{"formula": "CuAu2", "sg": "C2/m", "xc": "PBEsol", "cell volume per atom [Å³ per atom]": 15.3}
{"formula": "In5As2Sb3", "sg": "Imm2", "xc": "PET-OMat-S (machine-learned potential)", "bulk modulus B [GPa]": 40}
{"formula": "aluminum diboride", "sg": "P6/mmm", "case": "ε_[0001] = -0.5%, uniaxial", "xc": "r2SCAN", "lowest q = 0 optical phonon frequency ν_opt (minus sign if imaginary) [1/cm]": 307.7}
{"formula": "La4C3", "sg": "I-43d", "xc": "SCAN", "calculated minimum vertical band gap [eV]": 0.534}
{"formula": "Hf6Nb2MoIn3", "sg": "Cmmm", "xc": "HSE06", "calculated bandgap [eV]": 0.00}
{"formula": "ScCu4Ga", "sg": "Cmmm", "xc": "PET-OMAD-S (machine-learned potential)", "cell volume per atom [Å³ per atom]": 13.9}
{"formula": "OF2", "sg": "I41/amd", "case": "at 2 GPa", "xc": "HSE06+D3", "remark": "without LO-TO splitting", "top zone-centre optical mode [1/cm]": 1072}
{"formula": "HfTe", "sg": "P-6m2", "xc": "r2SCAN", "lattice constant a [Å]": 3.751, "unit cell dimension c [Å]": 3.848, "crystallographic density D_x [g cm⁻³]": 10.84, "⟨d_NN⟩ [Å]": 2.897, "shortest bond length from Hf to its first coordination sphere [Å]": 2.897, "longest center-to-vertex distance in the Hf coordination polyhedron [Å]": 2.897}
{"formula": "V2Pt3", "sg": "I4/mmm", "xc": "HSE06", "remark": "without LO-TO splitting", "top zone-centre optical mode [1/cm]": 313}
{"formula": "MgLaCu2Al", "sg": "I-4m2", "xc": "HSEsol", "lowest q = 0 optical phonon frequency ν_opt (minus sign if imaginary) [1/cm]": 106.5}
{"formula": "Hf2Ta3Pt", "sg": "R-3m", "case": "lattice fixed to that of Hf2V3Pt", "xc": "WC", "D(E) averaged from about 0.2 eV below to about 0.2 eV above E_F [states/eV per atom]": 0.603}
{"formula": "Mn2AlPb", "sg": "I4mm", "xc": "r2SCAN", "remark": "doubtful: differences from other cells or methods may come from unequal k-meshes, smearings or other settings", "lowest q = 0 optical phonon frequency ν_opt (minus sign if imaginary) [1/cm]": 63.79}